Simulation summary

K₅ReO₆ [No. 12] by r²SCAN → formation energy from the elements -1.84 eV atom⁻¹